Computed values

r²SCAN run on CuCr4GeS8 (F-43m) finished: average QTAIM atomic volume of Cu = 14.2 Å³, average QTAIM atomic volume of Cr = 9.6 Å³, average QTAIM atomic volume of Ge = 16.5 Å³, average QTAIM atomic volume of S = 22.6 Å³
r²SCAN run on Ag2 Bi1 Na1 O4 (P4/nmm) finished: real part of the dielectric constant at a wavelength of 633 nm = 3.1, ε″(633 nm) = 2.9
r²SCAN run on Pt6 Rh2 Sn1 (P42/mnm) finished: mean ε2 over 800–2500 nm (interband only, no Drude term) = 56
r²SCAN run on Cs3In2F9 (P-3m1) finished: cesium 5p occupation number per atom = 5.9, centre of gravity of the occupied Cs 5p states with respect to the top of the valence band = -4.30 eV, indium 5s occupation number per atom = 0.4, centre of gravity of the occupied In 5s states with respect to the top of the valence band = -4.01 eV, indium 5p occupation number per atom = 0.6, centre of gravity of the occupied In 5p states with respect to the top of the valence band = -2.82 eV
r2SCAN+rVV10 run on Zr4AsTe5 (C2/m) (remark: metallic, and in good metals electrons carry most of the heat) finished: bulk modulus divided by modulus of rigidity = 1.49, P-wave velocity VP = 4.07 km s⁻¹, transverse elastic wave velocity vt = 2.42 km s⁻¹, average speed of sound = 2.68 km s⁻¹, Debye temp. = 265 K, minimal lattice thermal conductivity (k_min) = 0.55 W/mK
r2SCAN+rVV10 run on Br4 Li1 Pa1 (C2/m) finished: Li–Br nearest-neighbor distance = 2.71 angstrom, Pa–Br nearest-neighbor distance = 2.85 angstrom
r²SCAN run on Mg6Rh5Ga (Immm) finished: D(EF) = 0.26 per eV per atom
r²SCAN run on Fe5 Mn1 (Amm2) finished: principal component of the electric field gradient at the manganese site = 3.15 ×10²¹ V/m², EFG asymmetry parameter η at the Mn site = 0.57, magnitude of the Mn quadrupole coupling constant = 25.2 MHz, highest nuclear quadrupole resonance frequency of manganese = 7.15 MHz
r²SCAN run on Sc3Zr4TaN8 (R-3m) (remark: metallic, and in good metals electrons carry most of the heat) finished: bulk modulus divided by modulus of rigidity = 1.48, P-wave velocity VP = 8.25 km s⁻¹, transverse elastic wave velocity vt = 4.92 km s⁻¹, average speed of sound = 5.45 km s⁻¹, Debye temp. = 718 K, minimal lattice thermal conductivity (k_min) = 2.0 W/mK
HSE06 run on eta-Ta2N3 finished: calculated band gap with SOC = 0.00 eV
r²SCAN run on C2 Ga1 V5 (Immm) (remark: metallic, and in good metals electrons carry most of the heat) finished: bulk modulus divided by modulus of rigidity = 2.02, P-wave velocity VP = 7.74 km s⁻¹, transverse elastic wave velocity vt = 4.23 km s⁻¹, average speed of sound = 4.71 km s⁻¹, Debye temp. = 625 K, minimal lattice thermal conductivity (k_min) = 1.8 W/mK
r2SCAN+U run on Bi1 Mn2 O5 (Pbam) finished: effective mass of electrons along the crystallographic c axis = 1.5 m_0, electron effective mass along b = 5.7 m_0